DFT results

compound & symmetry & functional & minimum optical phonon frequency ω$_{min}$ at the Γ point (imaginary modes negative) [cm-1] \\
\hline
AgCuAl$_{2}$Se$_{4}$ & I$\bar{4}$2m & PBEsol & 50.71 \\